Computed values

1. S substituting for Rh at the Σ5 (310)[001] symmetric tilt grain boundary in CsCl-type RhAl, most stable site, one solute atom per 0.84 nm²: r2SCAN shortest S-Rh distance from the solute 2.27 Å, shortest S-Al distance from the solute 2.30 Å, Bader charge of the S solute -1.15 e, Voronoi volume of the S solute 15.2 Å³